W(110) (bare) against a-Si$_3$N$_4$ terminated by NH$_2$ at 4.3 per nm² and NH at 4.3 per nm², initial uptake of triisobutylaluminium with no inhibitor, partial pressure of the precursor: 10 Pa by transition-state theory on rev-vdW-DF2//r2SCAN+rVV10 (no better than guessing on published processes) (remark: this method missed its lab check on sticking probabilities; first steps on ideal surfaces, not a film's selectivity; one patch of a glass that a learned potential made; the slab has a lower form; this approach missed its lab check on selectivity; uptake on Si3N4 is rough; uptake on W(110) may be too high) -> log10(R_W(110)/R_Si$_3$N$_4$) for uptake at 150 °C 0.0, log10(R_W(110)/R_Si$_3$N$_4$) for uptake at 350 °C 4.4
Co (0001), bare, reaction CoCp(CO)2 → Co(C5H5)(CO)* + CO* (CoCp(CO)2 = dicarbonyl(cyclopentadienyl)cobalt), 0.84 nm² periodic slab model by r2SCAN+rVV10 (remark: not checked against measurements) -> ΔE$_{rxn}$ (separated reactants → adsorbed products) -3.14 eV
Cu (111), bare, reaction AlHMe2 → AlMe2* + H* (AlHMe2 = hydridodimethylaluminium) at a full inhibitor layer of aniline (bound by aniline → C6H6N* + ½ H2; 5.4 per nm²), A = 1.48 nm², P = 10 Pa by transition-state theory on r2SCAN+rVV10 (remark: not checked against measurements; a lower path may exist; an inhibitor lifts off the surface, over an unknown barrier; assumes that the H is carried off; from a constrained structure, not a true saddle; includes a rearrangement of the surface; other bonds change too; the inhibitors move aside, over an unknown barrier; the top may be a constrained point on the way into the layer; with estimated vibrations) -> log10 of the net rate per site in s⁻¹ at 150 °C, ignoring competing reactions -2.9, log10 of the net rate per site in s⁻¹ at 250 °C, ignoring competing reactions -2.1, log10 of the net rate per site in s⁻¹ at 350 °C, ignoring competing reactions -1.5
F-terminated amorphous Al$_2$O$_3$ (7.2 F nm⁻²), reaction Ru(tmm)(CO)3 → Ru(tmm)(CO)2* + CO (Ru(tmm)(CO)3 = tricarbonyl(trimethylenemethane)ruthenium) at a full inhibitor layer of aniline (bound by aniline → aniline*; 0.9 per nm²), 1.11 nm² periodic slab model by ωB97M-V//r2SCAN+rVV10 (remark: not checked against measurements; one patch of a glass that a learned potential made; the slab has a lower form) -> ΔE$_{rxn}$ (separated reactants → adsorbed products) 0.63 eV, reaction energy to the fully separated products, referenced to the separated reactants 0.87 eV
bare TiN(100) slab, TiBr4 adsorbed on a full inhibitor layer of butanethiol (bound by BuSH → C4H9S* + ½ H2; 5.6 per nm²), less one molecule per cell,, 1.78 nm² periodic slab model by transition-state theory on optB88-vdW//r2SCAN+rVV10 (remark: not checked against measurements; the reference layer relaxed to a lower form; with estimated vibrations) -> log10 of the rate coefficient for molecular desorption in s⁻¹ at 250 °C 12.2
bare Ru(0001), reaction [C4H9S]* + Ru(acac)2(CO)2 → [C4H9S]Ru(acac)2(CO)* + CO (Ru(acac)2(CO)2 = bis(acetylacetonato)dicarbonylruthenium) at a full inhibitor layer of butanethiol (bound by BuSH → C4H9S* + ½ H2; 5.7 per nm²), less one molecule per cell,, 1.57 nm² cell, gas at 10 Pa by transition-state theory on r2SCAN+rVV10 (remark: not checked against measurements; from a constrained structure, not a true saddle; with estimated vibrations) -> log10 A (s⁻¹), reaction from the adsorbed state, 250 °C 11.4, common logarithm of the forward reaction rate coefficient (per second, from the adsorbed state) at 250 °C -32.9
hydroxylated monoclinic ZrO$_2$($\bar{1}$11) with 4.5 bridging OH nm⁻², reaction Ru(tmm)(CO)3 → Ru(tmm)(CO)2* + CO (Ru(tmm)(CO)3 = tricarbonyl(trimethylenemethane)ruthenium) at a full inhibitor layer of ethanol (bound by EtOH + OH* → C2H5O* + H2O; 4.5 per nm²), 1.33 nm² periodic slab model by optB88-vdW//r2SCAN+rVV10 (remark: not checked against measurements; a higher saddle may lie on the way; from a constrained structure, not a true saddle; the constraint may raise the top) -> transition-state energy referenced to the reactants at infinite separation 2.75 eV, E$_{TS}$ − E$_{IS}$, with the adsorbed state as initial state (IS) 3.42 eV, ΔE$_{TS}$ = E$_{TS}$(with inhibitor) − E$_{TS}$(without inhibitor), best site on each surface 2.12 eV
bare Mo(110), H2 adsorbed on a full inhibitor layer of trimethoxy(propyl)silane (bound by Si(nPr)(OMe)3 → SiC5H13O2* + CH2O* + ½ H2; 2.0 per nm²), 1.54 nm² cell by optB88-vdW//r2SCAN+rVV10 (remark: r2SCAN+rVV10 missed its lab check on layers' densities and losses) -> energy change on adsorption of the intact molecule (negative if bound) -0.07 eV
W (110), bare, MoCl5 adsorbed on a full inhibitor layer of imidazole (bound by imidazole → C3H3N2* + ½ H2; 6.1 per nm²), 1.48 nm² periodic slab model by r2SCAN+rVV10 (remark: not checked against measurements; the adsorbed precursor is ionized, so this holds only at about one per cell) -> energy change on adsorption of the intact molecule (negative if bound) -3.33 eV
amorphous SiO$_2$ with 4.1 OH/nm², reaction [C10H22Si]H* + RuO4 → [C10H22Si]ORuO2(OH)* at a full inhibitor layer of (dimethylamino)dimethyl(octyl)silane (bound by SiMe2(nOct)(NMe2) + H* → SiC10H23* + C2H7N; 2.8 per nm²), less one molecule per cell,, 1.45 nm² periodic slab model by optB88-vdW//r2SCAN+rVV10 (remark: not checked against measurements; one patch of a glass that a learned potential made; the reference layer relaxed to a lower form; the slab has a lower form) -> transition-state energy referenced to the reactants at infinite separation 0.49 eV, E$_{TS}$ − E$_{IS}$, with the adsorbed state as initial state (IS) 1.06 eV, ΔE$_{rxn}$ (separated reactants → adsorbed products) -0.97 eV
amorphous MoO$_3$ with an OH density of 4.1 nm⁻², as a model of native Mo oxide, H2O adsorbed on a full inhibitor layer of ethanol (bound by EtOH + OH* → C2H5O* + H2O; 3.4 per nm²), A = 1.46 nm², P = 10 Pa by transition-state theory on ωB97M-V//r2SCAN+rVV10 (remark: r2SCAN+rVV10 missed its lab check on layers' densities and losses; one patch of a glass that a learned potential made) -> log₁₀ of the equilibrium fractional surface coverage of the undissociated molecule at 250 °C, reactions excluded -8.8
a-HfO$_2$ at 6.7 OH nm⁻² with surface-bound O-Co(C$_5$H$_5$)* from the CoCp2 + O-H* ligand-exchange step with cyclopentadiene elimination, H2 adsorbed, A = 1.19 nm², P = 10 Pa by transition-state theory on r2SCAN+rVV10 (remark: not checked against measurements; one patch of a glass that a learned potential made; the precursor's own reaction is doubtful; the reference surface relaxed to a lower form) -> log₁₀ of the equilibrium fractional surface coverage of the undissociated molecule at 250 °C, reactions excluded -7.5
Pt (111), bare, reaction Hf(NMe2)4 → C8H23HfN4* + H* (by C-H scission; Hf(NMe2)4 = tetrakis(dimethylamido)hafnium) at a full inhibitor layer of butanal (bound by butanal → C4H7O* + ½ H2; 5.4 per nm²), less one molecule per cell,, 1.67 nm² periodic slab model by optB88-vdW//r2SCAN+rVV10 (remark: not checked against measurements; a product has no bond to the surface, and might desorb; the reference layer relaxed to a lower form) -> ΔE$_{rxn}$ (separated reactants → adsorbed products) -0.47 eV
amorphous WO3 with 4.1 OH per nm² (a model of tungsten's native oxide), carrying the product of O-H* + Ru(dmbd)(CO)3 → O-Ru(CO)3(dmbd·H)*, reaction Ru(CO)3(dmbd·H)* + H2 → Ru(CO)2(dmbd·H)(H2)* + CO, A = 1.46 nm², P = 10 Pa by transition-state theory on rev-vdW-DF2//r2SCAN+rVV10 (remark: not checked against measurements; one patch of a glass that a learned potential made; the ligand could probably leave far faster unaided; the saddle may be that of another motion; with estimated vibrations) -> Arrhenius E$_a$ of the reaction from the adsorbed state at 250 °C 1.39 eV, common logarithm of the forward reaction rate coefficient (per second, from the adsorbed state) at 250 °C 1.1, base-10 logarithm of the reverse rate coefficient in s⁻¹ at 250 °C 9.8, log10 of the reaction probability per impingement at T = 250 °C -11.7
a-Si$_3$N$_4$ with 4.3 NH$_2$/nm² and 4.3 NH/nm², (1,3-cyclohexadiene)(methylcyclopentadienyl)iridium adsorbed, 1.16 nm² periodic slab model by ωB97M-V//r2SCAN+rVV10 (remark: not checked against measurements; one patch of a glass that a learned potential made; the slab has a lower form) -> energy change on adsorption of the intact molecule (negative if bound) -1.07 eV
Rh (111), bare, tricarbonyl(trimethylenemethane)ruthenium adsorbed on a full inhibitor layer of (dimethylamino)trimethylsilane (bound by SiMe3(NMe2) → SiC5H14N* + ½ H2; 2.0 per nm²), less one molecule per cell,, 0.99 nm² periodic slab model by r2SCAN+rVV10 (remark: crowded by its periodic images; r2SCAN+rVV10's magnetism here may be an artefact; the inhibitors move aside, over an unknown barrier) -> minimum interatomic distance between C of the adsorbed molecule and Rh of the substrate surface 1.99 Å, elevation of the precursor's Ru above the highest non-hydrogen atom of the undisturbed layer -2.4 Å, net charge of the adsorbed molecule by Bader charge analysis -0.96 e